- NiCu2 in I4/mmm, -0.8% uniaxial strain along [110]: optPBE-vdW (remark: without LO-TO splitting) highest zone-center phonon frequency 237 cm-1
- cubic Sr2Ge in Fm-3m, #225: DFT-LDA bulk modulus 32 GPa